DFT results

| formula | space group | system | functional | remark | result |
|---|---|---|---|---|---|
| ferroelectric LiTaO3 | R3c | interstitial Ag | DD-RSH-CAM | this charge state isn't settled | shortest Ag–O separation, defect charge +5 1.96 Å; shortest Ag–O separation, defect charge +4 1.99 Å; shortest Ag–O separation, defect charge +3 2.15 Å; shortest Ag–O separation, defect charge +2 2.14 Å; shortest Ag–O separation, defect charge +1 2.20 Å; shortest Ag–O separation, defect charge 0 2.20 Å |
| hafnon (hafnium silicate) | - | Ag in an interstitial position | DFT (r2SCAN) | - | shortest Ag–O separation, defect charge +3 1.94 Å; shortest Ag–O separation, defect charge +2 2.02 Å; shortest Ag–O separation, defect charge +1 2.13 Å; shortest Ag–O separation, defect charge -1 2.26 Å |
| HfZrO4 | P21 | interstitial Ag, an ordered alloy | DFT (r2SCAN) | the guest may have taken a host atom's site; this charge state isn't settled | shortest Ag–O separation, defect charge -3 2.35 Å |
| tetragonal perovskite barium titanate | - | Ag at the Ti position | DFT (r2SCAN) | the perfect host is probably unstable at 0 K | shortest Ag–O separation, defect charge +1 2.02 Å; Ag dopant offset from the lattice site at q = +1 0.14 Å; shortest Ag–O separation, defect charge 0 2.01 Å; Ag dopant offset from the lattice site at q = 0 0.10 Å; shortest Ag–O separation, defect charge -2 2.13 Å; Ag dopant offset from the lattice site at q = -2 0.10 Å |
| Aurivillius-phase SrBi2Ta2O9 | Cmc21 | interstitial Ag | DFT (r2SCAN) | - | shortest Ag–O separation, defect charge +3 2.00 Å; shortest Ag–O separation, defect charge +2 2.14 Å; shortest Ag–O separation, defect charge +1 2.17 Å |
| rhombohedral yttrium oxyfluoride | R-3m | Ag in an interstitial position | hybrid DFT (HSE06) | this charge state isn't settled | shortest Ag–O separation, defect charge +4 2.05 Å; shortest Ag–O separation, defect charge +1 2.22 Å; shortest Ag–O separation, defect charge -1 2.46 Å |